Computed values

Ta at the [11̄0] Σ11 (332) symmetric tilt grain boundary in bcc Mo, area per solute atom of 0.93 nm² | r2SCAN (remark: not checked against measurements) | free-surface segregation energy from a substitutional site in bulk Mo (negative if bound) (solute at its most stable site on either fracture surface): -0.01 eV
interfacial Cu at coincident Mo(001)/TiN(001), 0.79 nm² of interface per solute atom, surface cell ratio 8:9, relative rotation 45°, residual TiN strain -0.7% / -0.7% | r2SCAN (remark: not checked against measurements; an idealized interface, with no sites tried inside the TiN) | free-surface segregation energy from a substitutional site in bulk Mo (negative if bound) (solute on the TiN fracture surface): 1.08 eV
Si at the coincidence interface of Mo(110) with Ta-terminated WC-type TaN(0001), one solute atom per 1.05 nm², matched at 15:14 surface cells, rotated by 0.4°, TaN strained by 1.4% and -0.7% | r2SCAN (remark: not checked against measurements; an idealized interface, with no sites tried inside the TaN; the host has moments that may be an artifact) | free-surface segregation energy from a substitutional site in bulk Mo (negative if bound) (solute on the Mo fracture surface): -1.18 eV